DFT results

compound  space group  functional  result
KCa4(BO3)3  Ama2  r2SCAN meta-GGA  refractive index for light polarized along the a axis 1.721; refractive index for light polarized along the b axis 1.715; refractive index for light polarized along the c axis 1.753
MgO3Pt  R3c, #161  r2SCAN meta-GGA  refractive index for light polarized perpendicular to the c axis 2.808; refractive index for light polarized along the c axis 2.942
Se2O2F2  C2  r2SCAN meta-GGA  RI for light linearly polarised in the direction θ = 8° (from z), φ = 180° (from x) 1.838; refractive index for light polarized along the b axis 1.893; RI for light linearly polarised in the direction θ = 82° (from z), φ = 0° (from x) 2.280
BeS2Zn  I-42d, #122  r2SCAN meta-GGA  refractive index for light polarized perpendicular to the c axis 2.298; refractive index for light polarized along the c axis 2.267